First-principles data

Crystal, Space group, Case, Method, Remark, Result
2H-molybdenum diselenide, -, Sb_{Mo} center, DD-RSH-CAM, a charge may not be stable; this method missed its lab check, highest stable charge state 1 e; lowest stable charge state -2 e
TaP (tantalum phosphide), I41md, "free-standing (001) slab, 0.57 nm thick,, 4 atomic layers, unlike faces with the top one Ta-terminated, 300 K, current along the less conductive in-plane <100> axis", PBEsol on rescaled r²SCAN geometries, not checked against measurements; functionals differ widely on its moments, width-normalized ballistic conductance 4.89 G₀/nm; ballistic conductance normalised to cross-sectional area 0.668 ×10¹⁵ S/m²; ballistic conductance per area normalized to the bulk value 13.1; conductivity relative to bulk at the same constant relaxation time 6.18; relative contribution of the majority spin channel to the total ballistic conductance 53 %
SiH3OC(CH3)(CHC(CH3)(O))(ads) → SiH2OC(CH3)(CHC(CH3)(O))(ads) + H(ads) on Mo(110), -, -, r²SCAN+rVV10//rev-vdW-DF2, the same calculation in rev-vdW-DF2 missed its lab check; it probably has a faster way to split, transition-state energy referenced to the vapor-phase reactant -4.82 eV
an isolated pair of neutral F and Co atoms, -, "lowest electronic state found, head-on collision, by centre-of-mass energy", scalar-relativistic Hartree-Fock, not checked against measurements, apsis of the collision at 1000 eV 0.3937 angstrom; apsis of the collision at 3000 eV 0.2487 angstrom
"thermal ALD of TiAl on Al-terminated γ-TiAl(110) from TiI4, then AlI3, then H2", -, "doses: 10 Pa for 2 s then 100 Pa for 10 s then 100 Pa for 10 s, with 5 s purges", a mean-field microkinetic model on RPBE//rev-vdW-DF2 (worse than guessing on published processes), "this model missed its lab check; saturation is unsure, as dense layers rebuild the surface; etching; that may be false, as this functional puts deposition too far uphill; the amount may depend on the film's assumed reach", net Al growth per cycle at 300 °C -7.5 atoms/nm²; net Ti growth per cycle at 300 °C -7.5 atoms/nm²; net Al growth per cycle at 400 °C -7.5 atoms/nm²; net Ti growth per cycle at 400 °C -7.5 atoms/nm²
"(Al,Sc):HfO2, tetragonal P42/nmc, 6.25% Al plus 6.25% Sc cation-site substitution with compensating vacancies on 3.12% of O sites", -, "stress-free, one quasi-random Hf28Al2Sc2O62 cell", HSE06 on r²SCAN+rVV10 geometries, "not checked against measurements; the tetragonal cell is distorted, and is tetragonal only on average", "offset of the highest occupied level from that of the polar Pca2_1 phase, aligned at the anions -0.13 eV; conduction band edge relative to that of the polar Pca21 phase, with levels aligned at the anions 0.12 eV"
the aqueous cleavage of the Si-O bond of SiF3-OSiH3 (a cluster model of SiO2) by water (helped by NH3), -, "3 further explicit waters, etchant at 1 mol/L, associative path", PBE0-D3(BJ)/SMD//B3LYP-D4, this method missed its lab check; the change with temperature is unreliable, log10 of the Eyring rate constant per bond (s⁻¹) at 80 °C and 1 M etchant 4.0
InGaZnO4 (IGZO), P2/m, "H_{i}-N_{O} associate, Ga and Zn ordered in rows, charge 0, Cs symmetry, local vibrational mode: the 2nd highest of 3, a bend or wag of H across its bond to N", HSE06 at r²SCAN's lattice, -, harmonic vibrational frequency 993 cm⁻¹
"Si(111), with one H on each top Si atom", -, "etch step (*Si)SiCl3 + H(g) → *Si• + SiHCl3(g) (H• breaking the last Si-Si back bond), 1.15 nm² cell", RPBE//r²SCAN+rVV10, not checked against measurements, "overall reaction energy, separated reactants to separated products -1.58 eV; E(adsorbed products) − E(separated reactants) -1.40 eV; product desorption energy -0.18 eV"
elementary step Ti(N(CH3)2)2Cl2* + Al(CH3)2* → Ti(N(CH3)2)2Cl* + Al(CH3)2Cl* over the Al-terminated (110) surface of Al3Ti, -, -, rev-vdW-DF2, this method missed its lab check; further bonds break past the saddle, "ETS − EIS, with the reactants adsorbed separately as the initial state 0.64 eV"
the gas-phase dissociation GaCl3(OMe2) → GaCl2(OMe2) + Cl, -, -, r²SCAN-D4//ωB97X-D3(BJ), not checked against measurements, dissociation energy at 0 K 4.36 eV
O loss from MoOCl3* to give MoCl3* and O* on the Si-terminated (10-11) facet of hexagonal-phase MoSi2, -, -, r²SCAN+rVV10//rev-vdW-DF2, the same calculation in rev-vdW-DF2 missed its lab check; the surface itself rearranges, energy barrier for the surface reaction from the adsorbed initial state 0.62 eV; transition-state energy referenced to the vapor-phase reactant -2.64 eV
N occupying the oxygen site in amorphous 1:3:2 In-Ga-Zn oxide, -, "at an O site originally bonded to Ga at 1.85 Å, In at 2.09 Å, In at 2.09 Å", r²SCAN, "a learned potential made the glass; not checked against measurements, and a related check on crystals missed; a single hole may be bound too weakly; one site in one model", correlation energy U including structural relaxation 0.06 eV
interstitial oxygen in amorphous indium gallium zinc oxide (In:Ga:Zn = 5:1:6), -, "at a site where it rests at charge 0 as a peroxide ion, with O bonded to Zn at 2.04 Å, In at 2.22 Å, and O bonded to In at 2.36 Å, In at 2.44 Å, In at 2.47 Å", r²SCAN, "a learned potential made the glass; not checked against measurements, and a related check on crystals missed; a single hole may be bound too weakly; one site in one model; includes a lasting rearrangement of the glass", trap depth Ec − Et (0/−1) 0.27 eV; trap depth Ec − Et (−1/−2) 0.90 eV; trap level Et − Ev (0/−1) 0.86 eV; trap level Et − Ev (−1/−2) 0.23 eV
the gas-phase protolysis SiHCl3 + HI → SiHCl2I + HCl, -, -, transition-state theory with Eckart tunneling on PW6B95-D3(BJ)//ωB97X-D3(BJ), the same calculation in ωB97M-V missed its lab check on rates, log10 of the high-pressure-limit rate constant (cm³ molecule⁻¹ s⁻¹) at 100 °C -35.2; log10 of the high-pressure-limit rate constant (cm³ molecule⁻¹ s⁻¹) at 200 °C -30.5; log10 of the high-pressure-limit rate constant (cm³ molecule⁻¹ s⁻¹) at 300 °C -27.3; log10 of the high-pressure-limit rate constant (cm³ molecule⁻¹ s⁻¹) at 400 °C -25.1
"1,2,4-triazole adsorbed on hydroxylated monoclinic HfO2(-111), with 2.3 terminal OH and 2.3 bridging OH per nm²", -, "coverage 0.76 per nm², intact", r²SCAN+rVV10, -, "distortion energy of the surface on adsorption 0.23 eV; distortion energy of the adsorbate, E_dist,ads 0.05 eV; interaction term of the adsorption energy, with adsorbate and surface in their deformed geometries -1.94 eV; nonlocal dispersion component of E_ads -0.32 eV"
O vacancy with added H near the interface of SiO2 on the polar faces of 4H-SiC, -, "0.9 Å into the amorphous SiO2 from interface 1, the Si face, (0001), of 4H-SiC against SiO2", HSE, one site in one model; the passivant doesn't stay bonded at the defect; not checked against measurements, binding energy (positive if bound) relative to interstitial H 4.1 Å into the amorphous SiO2 (Fermi level at the CBM of 4H-SiC) 1.51 eV
anatase TiO2 with 2 Lu for Ti and 1 O vacancy in 16 formula units, -, "lowest arrangement found, stress-free, space group P1, the ideal anatase cell's axes a ≤ b", PBEsol on r²SCAN+rVV10 geometries, not checked against measurements, mean Born effective charge Z*aa of O -3.11 e; average Born effective charge of O along the b axis -2.92 e; average Born effective charge of O along the c axis -2.71 e
organosilicate glass (SiCOH) with CH2 as a quarter of its bridges (modelled as Si32C16O48H32), -, "one NO molecule, at one cell's bottleneck, in a ring of 7 Si and 7 O atoms, centred 2.4 Å from the nearest atom of the undisturbed glass, closest contact N to O 2.57 Å", rev-vdW-DF2 on r²SCAN+rVV10 geometries, not checked against measurements; the glass is a bond-switching model; the search can miss sites where the gas takes an electron or reacts, "overall permeation barrier along the optimal minimum-energy path (MEP) through the glass, referenced to the isolated gas species 0.36 eV; bottleneck energy of the easiest diffusion path through the glass, relative to the most stable site 0.62 eV"
reaction Ru(EtCp)(dmpd)* → Ru(dmpd)* + (EtCp)* on Ru(0001) precovered with 0.6 (EtCp) per nm², -, "1.59 nm² cell, dmpd: 2,4-dimethylpentadienyl", harmonic transition-state theory on optB88-vdW//rev-vdW-DF2, "the same calculation in rev-vdW-DF2 missed its lab check on clean surfaces' barriers; any barrier to entering the layer is left out; DFT didn't follow the whole path; the saddle is mainly another motion than the bond's breaking; may be too fast, as any rise to the separated fragments isn't counted", decadic logarithm of the reactive sticking coefficient at 300 °C in the absence of blocking by the layer -2.1
bare TiN(100), -, "reaction W(CO)6 → W(CO)5* + CO* at a full inhibitor layer of butanethiol (bound by BuSH → C4H9S* + ½ H2; 5.6 per nm²), 1.78 nm² cell", optB88-vdW//r²SCAN+rVV10, "not checked against measurements; from a constrained structure, not a true saddle; the inhibitors move aside, over an unknown barrier; the reference layer relaxed to a lower form", "transition-state energy relative to the separated reactants 5.21 eV; TS energy on the inhibited surface relative to that on the uninhibited surface, each at its best site 6.06 eV"
amorphous In-Ga-Zn-O (In:Ga:Zn = 2:1:1), -, "O atom (bonded to 3 In and 1 Ga; 3.57 Å from the defect) at interstitial H (charge -1; as a hydroxyl; nearest metals Ga at 2.5 Å, Ga at 2.6 Å, In at 2.8 Å, Ga at 3.1 Å and Ga at 3.1 Å)", HSE06 on r²SCAN geometries, "such values missed their lab check; a learned potential made the glass; it may ionize in a larger cell; metals trap two of the electrons, and in HSE06 such forms are almost never as stable as charge +1; includes a lasting rearrangement of the glass", NQCC C_Q for ¹⁷O -3.34 MHz
Sb_S point defect in suspended monolayer 2H-MoS2, -, -, r²SCAN+rVV10, "a lower bound, as the guest's own compounds aren't counted; not checked against measurements", "neutral defect formation energy under Mo-rich conditions, with μ_Sb referenced to solid Sb 1.16 eV; neutral defect formation energy under S-rich conditions, with μ_Sb referenced to solid Sb 2.55 eV"
amorphous In-Ga mixed oxide with a molar In-to-Ga ratio of 1:5, -, "Ga atom (with a share of the trapped electrons; neighbours O at 1.88, 1.92 and 2.02 Å; nearest metal Ga at 2.48 Å; 2.39 Å from the defect) at interstitial H (charge -1; as a hydroxyl; nearest metals Ga at 2.4 Å, Ga at 2.4 Å, In at 2.5 Å, In at 2.6 Å and Ga at 3.0 Å)", r²SCAN, "a learned potential made the glass; metals trap two of the electrons, and in HSE06 such forms are almost never as stable as charge +1", change in s-orbital occupation in the atomic sphere relative to the same atom in the defect-free structure 0.12